DFT results

| Compound | Case | Method | Remark | Result |
|---|---|---|---|---|
| H2O/a-SiO2 (2.1 OSiMe3 nm⁻², 2.1 OH nm⁻²) | molecular adsorbate, areal density 0.69 nm⁻² | r2SCAN+rVV10 | distant slab atoms move, so it may depend on the cell's size; one small patch, and a learned potential made the glass; the surface is metastable, as it has a lower form | deformation energy of the surface 0.18 eV; deformation energy of the adsorbate 0.01 eV; interaction energy of the deformed adsorbate and surface -0.80 eV; nonlocal dispersion term of the adsorption energy -0.10 eV; zero-point energy change on adsorption 0.09 eV; highest harmonic wavenumber of the adsorbate 3849 cm-1 |
| low-density amorphous structure of InGaZnO4 at 4.75 grams per cubic centimetre | Ga atom (neighbours O at 1.82, 1.82, 1.85 and 1.90 Å; nearest metal Zn at 3.25 Å; 3.27 Å from the defect) at interstitial H (charge +1; as a hydroxyl; nearest metals Ga at 2.5 Å, Ga at 2.7 Å, In at 2.8 Å, Ga at 3.3 Å and Ga at 3.9 Å) | HSE06 ΔSCF on r2SCAN geometries | not checked against measurements; a learned potential made the glass; includes a lasting rearrangement of the glass; without the cell's charged background, about 0.2 eV higher per unit of positive charge | core-level Ga 2p binding-energy shift (relative to its element's mean in the defect-free film) -0.30 eV |